DFT results

monoclinic InGa3Al2P6 in Cm, #8 / PET-OMAD-S (machine-learned potential) / B_0: 77 GPa
orthorhombic Ba2PbTiO6 in Pmm2, #25 / r2SCAN / longest center-to-vertex distance in the Pb coordination polyhedron: 2.199 Å
monoclinic ordered Ge0.2Si0.8 in C2/m, #12, uniaxially strained by +1% along [010] / Tersoff (force field) / volume: 20.6 A^3/atom
AlN in Fm-3m / GW (G0W0 from PBE) / calculated band gap: 6.09 eV; vs experiment: AlN (wurtzite, P63mc): band gap = 6.02 eV (298 K)